Simulation summary

* sulvanite Cu3NbS4 (P-43m), temperature: 600, bands: hse06, carriers: electrons, doping: 21: AMSET (r²SCAN's bands fitted to HSE06's, with spin-orbit coupling) AMSET-calculated electron mobility μe at 600 K 45 cm²/Vs, μe (AMSET, 600 K, second-best axis) 45 cm²/Vs, polar optical phonon (POP) fraction of intrinsic electron scattering at 600 K 68 %, inverse electron lifetime due to polar phonons in the impurity-free crystal at 600 K 20.8 per ps, AMSET electron mobility at n = 10²¹ cm⁻³ and 600 K 16 cm²/Vs, n-type conductivity calculated with AMSET at 600 K and a carrier density of 10²¹ cm⁻³ 2544 S/cm